DFT-r2SCAN predicts that tetragonal Sr₂Ir₂AlSi (P4mm, No. 99) (-4.5% biaxial strain parallel to (001)) has a strain component in the direction normal to (001) of 11.28 %.
DFT-r2SCAN gives tetragonal ordered Cs₁.₅Rb₀.₅Te (P4̄m2, No. 115) (-1.5% biaxial strain parallel to (001)) a strain component in the direction normal to (001) of 1.406 %.
DFT-r2SCAN gives tetragonal In₄N₂PAs (I4̄, No. 82) (+3% biaxial strain parallel to (001)) a strain component in the direction normal to (001) of -4.060 %.
DFT-r2SCAN predicts that Mg2Cd3Se5 (I-4m2) (-0.5% biaxial strain in the (001) plane) has a strain component in the direction normal to (001) of 0.710 %.